NbWS2Se2 (space group P3m1), V_Nb^0 (next to 6 Se), 48-atom supercell by DFT-HSE06 -> DOS within ~0.4 eV of E_F 0.221 states/eV per atom
SrLa5In4 (space group P4/mmm), Cd substituting for In (site 2 of 2), 1 in 16 by optPBE-vdW -> DOS within ~0.4 eV of E_F 1.147 states/eV per atom
Ti3Cu3S8 (space group R-3m) by DFT-r2SCAN -> DOS within ~0.4 eV of E_F 0.377 states/eV per atom, G_H 27.17 GPa, Young's modulus E in the Hill approximation 74.46 GPa, single-crystal elastic constant C11 152.2 GPa, single-crystal elastic constant C12 68.18 GPa, single-crystal elastic constant C13 65.47 GPa
Ag2Cu3 (space group P4/nmm) by BEEF-vdW -> DOS within ~0.4 eV of E_F 0.302 states/eV per atom
Pd16Se7 (space group I-43m) by DFT-PBEsol -> DOS within ~0.4 eV of E_F 0.579 states/eV per atom
Ca2ScPt7P3 (space group I-4m2) by DFT-r2SCAN -> DOS within ~0.4 eV of E_F 0.303 states/eV per atom
A15 Mo3Pt (space group Pm-3n), Pd substituting for Pt, 1 in 8 by DFT-HSE06 -> DOS within ~0.4 eV of E_F 0.784 states/eV per atom
L12 AuCu3 (space group Pm-3m), Mg substituting for Cu, 1 in 24 by r2SCAN+rVV10 (remark: doubtful) -> DOS within ~0.4 eV of E_F 0.290 states/eV per atom
FePt4Ni3 (space group I4/mmm), V_Fe^0, 32-atom supercell by DFT-r2SCAN -> DOS within ~0.4 eV of E_F 0.832 states/eV per atom, degree of spin polarisation around E_F -55.50 %, total magnetic moment per cell 27.2 Bohr magnetons, highest spin moment of any atom 3.461 Bohr magnetons
Y4PtAl3 (space group Pmm2), neutral Y vacancy (next to 6 Al and 1 Pt), 32-atom cell by r2SCAN+SOC -> DOS within ~0.4 eV of E_F 0.756 states/eV per atom
Hf4Cr3C2N5 (space group R3m) by TASK -> DOS within ~0.4 eV of E_F 0.348 states/eV per atom, degree of spin polarisation around E_F 53.95 %, highest spin moment of any atom 3.165 Bohr magnetons
TiNiAl2 (space group P3m1), neutral Al-on-Ti antisite, 36-atom cell by DFT-HSE06 -> DOS within ~0.4 eV of E_F 0.381 states/eV per atom
HfNb2TiO8 (space group Pmm2) by DFT-PBEsol -> DOS within ~0.4 eV of E_F 0.287 states/eV per atom
MoAl5 (space group P6322), Mn_Mo, 1-in-6 replacement by DFT-PBEsol -> DOS within ~0.4 eV of E_F 0.225 states/eV per atom
IrCo2Ag (space group R-3m) by DFT-PBEsol -> DOS within ~0.4 eV of E_F 0.987 states/eV per atom, degree of spin polarisation around E_F -39.56 %, highest spin moment of any atom 1.697 Bohr magnetons
FeIrO4 (space group I41md), Co_Fe, 1-in-4 replacement by r2SCAN+rVV10 -> DOS within ~0.4 eV of E_F 0.382 states/eV per atom, degree of spin polarisation around E_F 18.45 %, highest spin moment of any atom 3.760 Bohr magnetons
CaY3 (space group P-6m2) by DFT-HSE06 -> DOS within ~0.4 eV of E_F 1.284 states/eV per atom
Ta2W5 (space group R-3m), Hf_W (next to 4 Ta and 4 W), 1-in-20 replacement by DFT-PBEsol -> DOS within ~0.4 eV of E_F 0.487 states/eV per atom
Ni4Ag3In3 (space group P-3m1), V_Ni^0 (site 2 of 2), 30-atom supercell by TM -> DOS within ~0.4 eV of E_F 0.583 states/eV per atom
HfTi5AlC3 (space group R3m) by SOGGA11 -> DOS within ~0.4 eV of E_F 0.522 states/eV per atom
Sr5Tl3 (space group Fmmm) by DFT-r2SCAN -> DOS within ~0.4 eV of E_F 1.019 states/eV per atom
Ca2Au4InAl3 (space group P-4m2), neutral Al vacancy (5-fold site), 30-atom cell by r2SCAN+SOC -> DOS within ~0.4 eV of E_F 0.408 states/eV per atom
Zr3TaCr8 (space group Cm) by r2SCAN+rVV10 -> DOS within ~0.4 eV of E_F 0.634 states/eV per atom
Ba2IrO4 (space group I4/mmm), K_Ba, 1-in-10 replacement by DFT-r2SCAN -> DOS within ~0.4 eV of E_F 0.484 states/eV per atom
B2 CoGa, Rh_Ga, 1-in-16 replacement by DFT-r2SCAN -> DOS within ~0.4 eV of E_F 0.655 states/eV per atom
HfPtGa (space group P-62c), Sc_Hf, 1-in-12 replacement by DFT-r2SCAN -> DOS within ~0.4 eV of E_F 0.314 states/eV per atom
LaY5Sb6 (space group C2/m), Sm_Y (site 3 of 3), 1-in-15 replacement by DFT-PBEsol -> DOS within ~0.4 eV of E_F 0.375 states/eV per atom, degree of spin polarisation around E_F 51.76 %, total magnetic moment per cell 5.447 Bohr magnetons, highest spin moment of any atom 5.496 Bohr magnetons
TaVCrC2 (space group R3m), Si_C (next to 3 Ta and 3 V), 1-in-14 replacement by MS0 -> DOS within ~0.4 eV of E_F 0.596 states/eV per atom
MnFe4Co2Ni (space group I4/mmm), Mn_Ni^0, 32-atom supercell by BEEF-vdW -> DOS within ~0.4 eV of E_F 0.978 states/eV per atom, degree of spin polarisation around E_F -16.75 %, total magnetic moment per cell 70.59 Bohr magnetons, highest spin moment of any atom 2.688 Bohr magnetons
Sc2AsTe (space group P63/mmc), neutral As interstitial, 32-atom cell by DFT-r2SCAN (remark: doubtful: the average over energy may be far from the value at the Fermi level itself, and can even change the other way) -> DOS within ~0.4 eV of E_F 0.459 states/eV per atom
V4C2PS (space group P-6m2) by DFT-HSE06 -> DOS within ~0.4 eV of E_F 0.416 states/eV per atom
TiCo4Au (space group F-43m), substitutional vanadium impurity at the Ti site, 1-in-4 replacement by DFT (LDA) (remark: doubtful) -> DOS within ~0.4 eV of E_F 1.369 states/eV per atom, degree of spin polarisation around E_F -57.44 %, total magnetic moment per cell 16.78 Bohr magnetons, highest spin moment of any atom 1.249 Bohr magnetons